When Ba3NiO4 (R-3c) is calculated with rigid-ion Morse (force field), the cell volume per atom is 18.9 Å³ per atom.
When Nb2AgCo3 (R-3m, #166) is calculated with RPA@r²SCAN, the formation energy from the elements is 0.21 eV/atom.